Simulation summary

Calculations on Nb solute atom at an Ru lattice site near the I1 SF on (0001) of Ru [P6$_3$/mmc] with DFT-r2SCAN (remark: this method missed its lab check) yield a change in fault energy per 1% of sites, estimated for a dilute random solid solution of -8.1 mJ/m².

Calculations on Se_Cu at the ESF on the (111) plane in Cu [Fm-3m] with DFT-r2SCAN (remark: this method missed its lab check) yield a change in fault energy per 1% of sites, estimated for a dilute random solid solution of -14.6 mJ/m².

Calculations on Ag_Al at the ISF on the (111) plane in Al [Fm-3m] with r2SCAN (VASP) (remark: this method missed its lab check) yield a change in fault energy per 1% of sites, estimated for a dilute random solid solution of 2.5 mJ/m².

With DFT-r2SCAN, we obtain for Sc_Rh at the (111) CTB in Rh [Fm-3m] (remark: this method missed its lab check) a change in fault energy per 1% of sites, estimated for a dilute random solid solution of -8.4 mJ/m².

Calculations on Sb substituting for Zr at the I2 intrinsic stacking fault on (0001) in Zr [P6$_3$/mmc] with DFT-r2SCAN (remark: this method missed its lab check) yield a change in fault energy per 1% of sites, estimated for a dilute random solid solution of -25.3 mJ/m².